Q: What does HISS give for B3GaN4 (P3m1, #156)?
A: The volume is 7.0 Å³ per atom.

Task: estimate the r²SCAN result for Y6CrIn2N3 (C2/m, #12).
Answer: volume 20.9 Å³ per atom

Task: estimate the WC result for V2W (Fmmm, #69).
Answer: volume 13.9 Å³ per atom

Task: estimate the r2SCAN+D3(BJ) result for Cu4As (I4/m, #87).
Answer: volume 12.2 Å³ per atom

Task: estimate the PBEsol+D3(BJ) result for Al2PAs (P-4m2, #115) (at 4 GPa).
Answer: volume 20.2 Å³ per atom

Q: What does mBEEF give for Li2GaAlO4 (I-4)?
A: The volume is 10.4 Å³ per atom.

Q: What does HSE give for NbAg2Cu (P4/mmm, #123)?
A: The volume is 17.1 Å³ per atom.

Task: estimate the r²SCAN result for La4Pt4SbAs3 (Imm2).
Answer: volume 23.3 Å³ per atom

Q: What does r²SCAN give for AgCu2I4 (P-42m, #111)?
A: The volume is 32.6 Å³ per atom.

Q: What does GGA-PBEsol give for WPtRu (P4/nmm, #129)?
A: The volume is 14.7 Å³ per atom.

Task: estimate the GGA-PBEsol result for Na2YScSe4 (P2/m, #10).
Answer: volume 23.7 Å³ per atom

Task: estimate the vdW-DF3-opt1 result for InGaSSe (R3m, #160) (-1% biaxial strain in the (0001) plane).
Answer: volume 24.6 Å³ per atom

Task: estimate the GGA-PBEsol result for AlGa4NPAs3 (Cm, #8).
Answer: volume 19.5 Å³ per atom

Q: What does HSE give for Ti4Bi2Sb5As (Amm2, #38)?
A: The volume is 21.2 Å³ per atom.

Task: estimate the GGA-PBEsol result for Ta2AgPd3 (Pm, #6).
Answer: volume 15.6 Å³ per atom

Task: estimate the r²SCAN result for TaMoCN (Pmm2, #25).
Answer: volume 10.6 Å³ per atom